First-principles data

HSE06 run on GaIr2 [P2/m], Rh_Ir (next to 6 Ga and 7 Ir), 1 in 16 finished: substitution energy = -0.54 eV
PBEsol run on InZr3C [Cmcm], Ga_In, 1 in 6 finished: substitution energy = -0.39 eV
r2SCAN run on GdH2O2Cl [P21/m], La substituting for Gd, 1 in 4 finished: substitution energy = -0.29 eV
SCAN+rVV10 run on thallium(I) molybdate [C2], W_Mo, 1 in 4 (remark: doubtful: it includes the strain energy of another functional's geometry) finished: substitution energy = -0.27 eV
MACE-MPA-0 (machine-learned potential) run on La3NTe3 [C2/m], C_N, 1 in 4 finished: substitution energy = 3.36 eV
r2SCAN run on YLa4Mg3 [P4/mmm], Sr_La (13-fold site), 1 in 16 finished: substitution energy = 0.42 eV
r2SCAN run on ZnPdBaSb2 [Cmme], Pb_Sb (4-fold site), 1 in 12 finished: substitution energy = 0.39 eV
vdW-DF3-opt2 run on W3NbS6Se2 [Imm2], W-site vanadium (next to 6 S), 1 in 6 (remark: doubtful: it includes the strain energy of another functional's geometry) finished: substitution energy = -0.12 eV
PBEsol run on hexagonal perovskite Nb4Ba5O15, Ni_Nb (3-fold site), 1 in 4 finished: substitution energy = 9.94 eV
vdW-DF3-opt2 run on BiAu3Sr4 [I4/mmm], Ag_Au (site 1 of 2), 1 in 15 finished: substitution energy = 0.82 eV
N12 run on ZrTiPd2Cu2In2 [P-4m2], Hf substituting for Zr, 1 in 4 finished: substitution energy = 0.18 eV
LDA run on In7GaAs4Sb4 [Pm], Te substituting for As (site 4 of 4), 1 in 8 (remark: doubtful: it includes the strain energy of another functional's geometry) finished: substitution energy = 0.00 eV
PBEsol run on Sr6AgCu [P-31c], Pt substituting for Ag, 1 in 4 finished: substitution energy = -1.63 eV
SOGGA run on SnGe5S3Te3 [P1], Al substituting for Ge (site 3 of 5), 1 in 10 (remark: doubtful: it includes the strain energy of another functional's geometry) finished: substitution energy = -0.38 eV
PET-OMat-S (machine-learned potential) run on Ta4Cr2C3 [P3m1], W substituting for Ta (site 4 of 4), 1 in 16 finished: substitution energy = 0.54 eV
r²SCAN+D3(BJ)-ATM+SOC run on AgScSe2 [R3m], As_Se (6-fold site), 1 in 14 (remark: doubtful: it includes the strain energy of another functional's geometry) finished: substitution energy = 1.84 eV
BLYP run on thortveitite-type YDS, La_Y, 1 in 6 (remark: doubtful: it includes the strain energy of another functional's geometry) finished: substitution energy = 0.37 eV
PBEsol run on orthorhombic CZSiS, Cr_Zn, 1 in 4 finished: substitution energy = 1.39 eV
MACE-MPA-0 (machine-learned potential) run on Ni5Ru2Ge2Si2 [P3m1], Cu_Ni (next to 1 Ge, 3 Ni, 6 Ru and 4 Si), 1 in 15 finished: substitution energy = 0.60 eV
PBEsol run on ordered Mg0.5Zn0.5Se0.25Te0.75 [Pm], Bi_Se, 1 in 4 finished: substitution energy = 2.24 eV
WC run on GaBNP, In substituting for Ga in a sheet, 1 in 8 (remark: doubtful: it includes the strain energy of another functional's geometry) finished: substitution energy = 0.75 eV
r2SCAN run on ZnNiCoTi [F-43m], Ir_Co, 1 in 8 (remark: doubtful) finished: substitution energy = -2.62 eV
MACE-MPA-0 (machine-learned potential) run on Cu3Co3S8 [R-3m], Ni_Cu (6-fold site), 1 in 6 finished: substitution energy = -1.19 eV
PET-MAD-S 1.6 (machine-learned potential) run on BiRh4Sr2Sb3 [C222], Sn_Sb (5-fold site), 1 in 9 finished: substitution energy = 0.19 eV